Ge₂TeSe₄S₂ (C2), [010] axis strained uniaxially by -3% by rVV10 → N(E) within ~0.2 eV of E_F 0.207 states/eV per atom, energy relative to the unstrained structure 4.722 meV/atom, applied uniaxial stress (σ > 0 for tension) -2.131 GPa
Y2RuSi (P4/mmm) by revTPSS → N(E) within ~0.2 eV of E_F 0.448 states/eV per atom, mean Fermi velocity ⟨v_F⟩ 5.448 10⁵ m/s
ZrNbTi₂Si₄ (Pm) by HISS → N(E) within ~0.2 eV of E_F 0.360 states/eV per atom
CaPtSn (P4/nmm) by LDA → N(E) within ~0.2 eV of E_F 0.599 states/eV per atom
SrCu2Ge (R-3m) by N12 → N(E) within ~0.2 eV of E_F 0.309 states/eV per atom, mean Fermi velocity ⟨v_F⟩ 7.192 10⁵ m/s
δ1-molybdenum mononitride by GW (G0W0@PBEsol) → N(E) within ~0.2 eV of E_F 0.533 states/eV per atom, mean Fermi velocity ⟨v_F⟩ 6.514 10⁵ m/s
MgNiO₂ (I4₁/amd) by LDA (remark: not the ground state) → N(E) within ~0.2 eV of E_F 0.457 states/eV per atom, spin polarization near the Fermi level 12.45 %, largest local magnetic moment (spin contribution) 0.770 μB
HfZrS₂Te₂ (P3̄m1), under biaxial strain of +1% in the (0001) plane by r2SCAN-L → N(E) within ~0.2 eV of E_F 0.291 states/eV per atom
Mn₃Ge (I4/mmm) by PBEsol (remark: not the ground state) → N(E) within ~0.2 eV of E_F 0.748 states/eV per atom, mean Fermi velocity ⟨v_F⟩ 2.629 10⁵ m/s, spin polarization near the Fermi level -9.73 %, largest local magnetic moment (spin contribution) 1.768 μB; vs experiment: ordered moment 1.7 μB (D0_22, for Mn, 298 K, composition Mn3.4Ge, site II, alternative solution)
Zr₄AuSnC₂ (P6̄m2) by HSE06 → N(E) within ~0.2 eV of E_F 0.516 states/eV per atom
NbNi₅ (F4̄3m) by r2SCAN+rVV10 → N(E) within ~0.2 eV of E_F 0.724 states/eV per atom
Fe2CoMn3 (P2/m) by HSE06 (remark: not the ground state; doubtful) → N(E) within ~0.2 eV of E_F 0.754 states/eV per atom
Co3Zn (P4/mmm) by PBEsol → N(E) within ~0.2 eV of E_F 1.152 states/eV per atom, mean Fermi velocity ⟨v_F⟩ 2.586 10⁵ m/s, spin polarization near the Fermi level -66.76 %, Voigt–Reuss–Hill shear modulus 85.42 GPa, polycrystalline Young's modulus (Hill) 223.7 GPa, elastic constant C11 317.4 GPa
TaReS₂Se₂ (P3m1) by rVV10 → N(E) within ~0.2 eV of E_F 0.769 states/eV per atom, Voigt–Reuss–Hill shear modulus 20.83 GPa, polycrystalline Young's modulus (Hill) 55.13 GPa, elastic constant C11 131.0 GPa, elastic constant C12 78.97 GPa, elastic constant C13 8.31 GPa
Au₃Ag₂ (C2/m), pressure: 8 GPa by r2SCAN-L → N(E) within ~0.2 eV of E_F 0.251 states/eV per atom
LuAg₂ (I4/mmm) by HSE06 → N(E) within ~0.2 eV of E_F 0.317 states/eV per atom, mean Fermi velocity ⟨v_F⟩ 7.293 10⁵ m/s
TiPtAl2 (P4/mmm) by LAK → N(E) within ~0.2 eV of E_F 0.327 states/eV per atom, mean Fermi velocity ⟨v_F⟩ 4.315 10⁵ m/s
La2AgIn3 (P3m1), at 3 GPa by HSE06 → N(E) within ~0.2 eV of E_F 0.132 states/eV per atom
C₂SiGe₃ (Imm2) by HSE06 → N(E) within ~0.2 eV of E_F 0.114 states/eV per atom
Hg4STe3 (R3m), on the lattice of Cd4STe3 by HSEsol → N(E) within ~0.2 eV of E_F 0.030 states/eV per atom
Ti₂AgH₂ (I4/mmm) by OFR2 → N(E) within ~0.2 eV of E_F 0.694 states/eV per atom
TiCr₅ (C2/m) by HSE06 → N(E) within ~0.2 eV of E_F 0.449 states/eV per atom
Ti₃In (Pmmn) by HSE06 → N(E) within ~0.2 eV of E_F 0.542 states/eV per atom
In2AlNSb2 (P3m1), at 2 GPa by r2SCAN-L → N(E) within ~0.2 eV of E_F 0.174 states/eV per atom
CdZnPb₂Sb₄ (I4̄) by TM → N(E) within ~0.2 eV of E_F 0.118 states/eV per atom
NaRuPb2O6 (R3) by r2SCAN+rVV10 → N(E) within ~0.2 eV of E_F 0.243 states/eV per atom, spin polarization near the Fermi level -49.49 %, largest local magnetic moment (spin contribution) 1.420 μB
MgSc₂Ag (Fm3̄m) by AM05 → N(E) within ~0.2 eV of E_F 1.081 states/eV per atom, mean Fermi velocity ⟨v_F⟩ 2.729 10⁵ m/s
ScZrIn (I4mm) by HSE06 → N(E) within ~0.2 eV of E_F 0.509 states/eV per atom, mean Fermi velocity ⟨v_F⟩ 4.518 10⁵ m/s, Voigt–Reuss–Hill shear modulus 43.45 GPa, polycrystalline Young's modulus (Hill) 111.0 GPa, elastic constant C11 142.0 GPa, elastic constant C12 37.34 GPa
NiCuAl (Imma), at the lattice parameters of TiCuAl by HSE06 → N(E) within ~0.2 eV of E_F 0.347 states/eV per atom
MnCrAl (P4/nmm) by optB88-vdW+SOC → N(E) within ~0.2 eV of E_F 0.838 states/eV per atom
Zr3VC4 (Cmmm) by r2SCAN+SOC → N(E) within ~0.2 eV of E_F 0.330 states/eV per atom
ZrTiTe₄ (P2/m), shear strain of +5.4% between the [010] and [100] directions by rev-vdW-DF2 → N(E) within ~0.2 eV of E_F 0.376 states/eV per atom, energy relative to the unstrained structure 5.204 meV/atom, σ_shear 1.071 GPa